Simulation summary

When the Y–vacancy complex (Y_{Hf}–V_{O}) in HfO2 in Pca21 (charge 0, spin 1/2, on the O site with 3 Hf at a mean 2.10 Å, about C1 symmetry, nucleus: Hf with 6 O at 2.03 to 2.20 Å, with the most spin) is calculated with DFT-HSE06 (remark: hardly checked against measurements for such a metal; the electron may be partly the host's own; the orbital term is left out, and may be large; the isotropic part lacks core polarization), the principal component of A(¹⁷⁷Hf) with the smallest absolute value is 130 MHz, the ¹⁷⁷Hf A-tensor eigenvalue of intermediate magnitude is 132 MHz and the largest-magnitude principal value of the ¹⁷⁷Hf hyperfine tensor is 163 MHz.